Calculated properties

Sc2NbSbO8 (Cmmm), on the lattice of Sc2BiSbO8 / GGA-PBEsol / average electron effective mass 0.68 m_e
C22H12N2O2S (P-1), at 3 GPa / rev-vdW-DF2 (remark: doubtful) / average electron effective mass 4.08 m_e
Ba2 Bi1 O6 Ta1 (R-3, #148), P = 6 GPa / GGA-PBEsol / average electron effective mass 0.48 m_e
C4H4TlI3N2 (P-1, #2) / rVV10 (remark: doubtful) / average electron effective mass 1.47 m_e